| Formula | Symmetry | Functional | Result |
|---|---|---|---|
| La3AsP2 | No. 139 | r2SCAN+rVV10 | imaginary part of the dielectric constant due to interband transitions at 0.5 eV 10; imaginary part of the dielectric constant due to interband transitions at 0.75 eV 10; imaginary part of the dielectric constant due to interband transitions at 1 eV 9.2; imaginary part of the dielectric constant due to interband transitions at 1.25 eV 8.5; imaginary part of the dielectric constant due to interband transitions at 1.5 eV 8.1; imaginary part of the dielectric constant due to interband transitions at 2 eV 8.2 |
| ZrGe | Cmcm | r²SCAN | volume per atom 19 Å3/atom |